MnAu2Al (space group P63/mmc)
functional: optB88-vdW
density of states within about 0.4 eV of the Fermi energy: 0.390 states/eV per atom
spin polarization near the Fermi level: -26.99 %
largest local spin magnetic moment μ<sub>spin</sub>: 4.047 μB

Co3Pd3Ni (space group R3m), (11-20) surface, 6.5 Å film
functional: DFT-r2SCAN
density of states within about 0.2 eV of the Fermi energy: 0.751 states/eV per atom
spin polarization near the Fermi level: -56.43 %
largest local spin magnetic moment μ<sub>spin</sub>: 2.166 μB

Ga<sub>3</sub>FeLa<sub>3</sub>Ge<sub>2</sub>(10-10) (space group P-62m), slab thickness = 12.3 Å
functional: DFT-PBEsol
surface energy per unit area: 0.96 J/m2

Nb2W2Mo3 (space group C2/m), (001) surface, 14.1 Å film
functional: DFT-PBEsol
work function Φ: 3.91 eV

Sn<sub>2</sub>TaSe<sub>6</sub> (space group C2/m)
functional: HSE06+D3(BJ)
density of states within about 0.2 eV of the Fermi energy: 0.148 states/eV per atom

Zn<sub>3</sub>MgSe<sub>2</sub>S<sub>2</sub> (space group Cmm2)
functional: B1WC
calculated E<sub>gap</sub>: 2.85 eV

AgMgBaGe<sub>2</sub>(100) (space group I-4m2), slab thickness = 6.8 Å
functional: DFT-HSE06
remark: doubtful: it includes the strain energy of another functional's geometry
surface energy per unit area: 0.91 J/m2

Zn<sub>2</sub>BeSeTe<sub>2</sub>(11-20) (space group P3m1), slab thickness = 8.2 Å
functional: DFT-HSE06
calculated E<sub>gap</sub>: 2.90 eV

CdMgTeSe (space group Cc)
functional: DFT-r2SCAN
effective mass of electrons: 0.16 m_0

NbCa<sub>2</sub>N<sub>3</sub>(110) (space group C2/c), slab thickness = 10.8 Å
functional: DFT-HSE06
mean distance to the closest neighbouring atom: 2.073 Å
film thickness (nucleus to nucleus): 9.821 Å
min. internuclear distance: 1.877 Å

CsAgF3 (space group I4/mcm), O substituting for F (5-fold site), 8.33% O
functional: r2SCAN+rVV10
density of states within about 0.4 eV of the Fermi energy: 0.444 states/eV per atom

Al<sub>6</sub>Ir<sub>5</sub>(001) (space group Immm), slab thickness = 12.7 Å
functional: DFT-r2SCAN
work function Φ: 4.78 eV

FeCr<sub>3</sub>Mo<sub>2</sub> (space group R-3m)
functional: MGGAC
calculated E<sub>gap</sub>: 0.00 eV

Al<sub>8</sub>Cu<sub>2</sub>PtNiEu<sub>4</sub> (space group Cm)
functional: DFT-HSE06
magnetic moment: 1.84 μB per atom

SnAg<sub>5</sub> (space group R32), Pb on the Sn site, 25% Pb-doped
functional: DFT-r2SCAN
density of states within about 0.4 eV of the Fermi energy: 0.277 states/eV per atom

InPd<sub>3</sub>Hf<sub>2</sub> (space group P-3m1)
functional: SevenNet-0 (machine-learned potential)
remark: without LO-TO splitting
ω<sub>max</sub>(Γ): 143 cm⁻¹

Ag<sub>2</sub>BaSiSe<sub>2</sub>Te<sub>2</sub>(100) (space group C2), slab thickness = 11.0 Å
functional: DFT-HSE06
remark: doubtful: the cells may differ in a second way, such as a distortion that only some of them made, so their differences needn't come from the stated change
calculated direct gap E<sub>g</sub>,dir: 2.031 eV

Ru (ruthenium) (space group R-3m), neutral H interstitial, 36 atoms per supercell
functional: DFT-HSE06
density of states within about 0.4 eV of the Fermi energy: 0.679 states/eV per atom

NiRu<sub>2</sub>Mo (space group P4/mmm), neutral Mo on the Ni site, relative to the pure elements, supercell of 32 atoms
functional: DFT-r2SCAN
energy of formation: 0.82 eV

Al<sub>3</sub>CuIr<sub>2</sub>Ru<sub>2</sub>(10-10) (space group R-3m), slab thickness = 3.6 Å
functional: DFT-PBEsol
surface energy per unit area: 2.76 J/m2

Hg<sub>2</sub>Cd<sub>2</sub>MgTe<sub>5</sub> (space group Cm), In on the Cd site (site 2 of 2), site fraction 1/6
functional: DFT-HSE06
calculated widest DOS gap near the Fermi level E<sub>F</sub>: 0.573 eV
calculated highest occupied to lowest unoccupied eigenvalue gap: 0.000 eV

LaSbO4 (space group I41/a), (001) surface, 8.7 Å film
functional: DFT-PBEsol
calculated E<sub>gap</sub>: 2.76 eV

In7GaAs8 (space group P2), Sn substituting for As (site 4 of 4), 1 in 16
functional: MS0
calculated highest occupied to lowest unoccupied eigenvalue gap: 0.000 eV

zincblende cadmium sulphide
functional: DFT (LDA)
calculated E<sub>gap</sub>: 0.80 eV
experiment: band gap = 2.4 eV (zincblende, 300 K, direct)

NbTiCN (space group C2/m)
functional: DFT-PBEsol
density of states within about 0.4 eV of the Fermi energy: 0.376 states/eV per atom

Pt4AgCu5 (space group P4/mmm), (101) surface, 10.8 Å film
functional: HISS
calculated E<sub>gap</sub>: 0.00 eV

CoRu<sub>5</sub>MoW (space group Amm2), neutral W on the Co site, relative to the pure elements, supercell of 32 atoms
functional: PET-OMat-S (machine-learned potential)
energy of formation: 0.74 eV

RuLaBa<sub>2</sub>S<sub>5</sub>O (space group I4mm)
functional: r2SCAN+D3(BJ)-ATM
remark: not the ground state
density of states within about 0.4 eV of the Fermi energy: 0.400 states/eV per atom
spin polarization near the Fermi level: -17.98 %
largest local spin magnetic moment μ<sub>spin</sub>: 1.490 μB

CuAu-ordered copper indium sulfide, Bi on the In site, site fraction 1/8
functional: DFT-HSE06
calculated widest DOS gap near the Fermi level E<sub>F</sub>: 1.558 eV
calculated highest occupied to lowest unoccupied eigenvalue gap: 1.558 eV
experiment: undoped CuInS2 (I-42d): band gap = 1.53 eV (bulk)

Ir<sub>2</sub>TaMg (space group P4/mmm)
functional: v2-sregTM
density of states within about 0.4 eV of the Fermi energy: 0.571 states/eV per atom

CrNi2 (space group I4/mmm), (001) surface, 21.3 Å film
functional: HISS
remark: doubtful: it includes the strain energy of another functional's geometry
surface energy per unit area: 2.10 J/m2

IrRuO<sub>4</sub> (space group Cmmm), neutral O-site vacancy (next to 2 Ir and 1 Ru), relative to the pure elements, supercell of 24 atoms
functional: optB88-vdW
remark: doubtful: it includes the strain energy of another functional's geometry
energy of formation: 3.82 eV